Calculated properties

compound	system	theory	remark	result
Ge(111), with one H on each top Ge atom	reaction Ge-H* + SiH3(NiPr2) → Ge-SiH3* + HNiPr2 (ligand exchange on a hydrogen-ended surface), 1.25 nm² cell	r²SCAN+rVV10	-	ΔE$_{ZPE}$ of the intrinsic activation barrier (adsorbed state → TS) 0.12 eV; ZPE correction to the transition state energy, referenced to the separated reactants 0.13 eV; ZPE correction to the adsorption energy of the unreacted adsorbed state 0.01 eV; zero-point vibrational energy (ZPVE) correction to the reaction energy between separated reactants and separated products 0.08 eV
clean Si(111)-(2×2) with adatoms	reaction GeH3Cl(g) → GeH3* + Cl* (dissociative adsorption; GeH3 goes to the Si rest atom and Cl to the Si adatom) at an adatom and the nearest rest atom (bare Si and bare Si), 1.54 nm² cell	r²SCAN+rVV10	-	ΔE$_{ZPE}$ of the intrinsic activation barrier (adsorbed state → TS) -0.03 eV; ZPE correction to the transition state energy, referenced to the separated reactants -0.02 eV; ZPE correction to the adsorption energy of the unreacted adsorbed state 0.01 eV; ZPE correction to the reaction energy, separated reactants → product 0.03 eV
α-cristobalite SiO$_{2}$(101) slab with 4.9 single Si–OH groups per square nanometer of surface	reaction O-AlMe(OiPr)* + H2O2 → O-Al(OMe)(OiPr)* + H2O (oxidant's insertion; following O-H* + AlMe2(OiPr) → O-AlMe(OiPr)* + CH4; the grafted Al is bonded to one O and one OH of the surface), 1.63 nm² cell	r²SCAN+rVV10	-	ΔZPE‡ relative to the adsorbed pre-reaction complex -0.14 eV; ZPE correction to the TS energy (relative to separated reactants) -0.06 eV; ZPE correction to the pre-reaction adsorption energy 0.08 eV; change in zero-point energy from isolated reactants to isolated products 0.03 eV
(10$\bar{1}$0) surface of fluorinated wurtzite-type ZnO, 11.9 F atoms/nm²	ligand transfer F* + BCl3 → Cl* + BFCl2, which hands Cl to a top Zn atom (originally bonded to 4 F and 1 O; already with 1 Cl in place of as many F), 1.34 nm² cell	r²SCAN+rVV10	the saddle covers only part of the step; the surface is metastable, as it has a lower form	ΔE$_{ZPE}$ for the forward barrier, taken from the beginning of the path -0.01 eV; ZPE correction to the transition-state energy (vs. separated reactants) 0.01 eV
InN(0001) with co-adsorbed H on surrounding sites	reaction CH3* + H* → CH4(g) (recombinative desorption) at two neighbouring top atoms (In-CH3 and In-H), H on three top atoms in four, 1.30 nm² cell	r²SCAN+rVV10	-	zero-point vibrational energy correction to the barrier height -0.06 eV; ZPE(separated products) − ZPE(initial state) 0.08 eV
bare Cu(110)	reaction N2H4 → NHNH2* + H* (dissociative adsorption), 1.08 nm² cell	r²SCAN+rVV10	-	ΔE$_{ZPE}$ of the intrinsic activation barrier (adsorbed state → TS) -0.27 eV; ZPE correction to the transition state energy, referenced to the separated reactants -0.18 eV; ZPE correction to the adsorption energy of the unreacted adsorbed state 0.09 eV; ZPE correction to the reaction energy, separated reactants → product -0.10 eV
(0001) LaF$_{3}$ surface	ligand transfer F* + AlCl(CH3)2 → Cl* + AlF(CH3)2, which hands Cl to a top La atom (originally bonded to 9 F; already with 1 Cl in place of as many F), 1.33 nm² cell	r²SCAN+rVV10	other bonds change too; the saddle covers only part of the step; the saddle may be that of another motion	change in zero-point energy from the adsorbed state to the transition state -0.01 eV; ZPE correction to the transition-state energy (vs. separated reactants) 0.04 eV
amorphous Si3N4 with 4.3 NH2 and 4.3 NH per nm²	etch step (*N)3Si(NH2) + HF(g) → (*N)3SiF + NH3(g) (HF replacing NH2, with a neighbouring group of the surface as the proton's relay), at the Si that starts bonded to N at 1.72, N at 1.75, N at 1.77 and N at 1.77 Å, whose 1.72 Å bond breaks, 1.16 nm² cell	r²SCAN+rVV10	one patch of a glass that a learned potential made; one site of one small amorphous model; the surface is metastable, as it has a lower form	vibrational zero-point correction to ΔE‡ with respect to the pre-reaction adsorption complex 0.05 eV; zero-point energy correction to the TS energy with respect to the isolated reactants 0.14 eV; zero-point energy correction to the adsorption energy prior to reaction 0.1 eV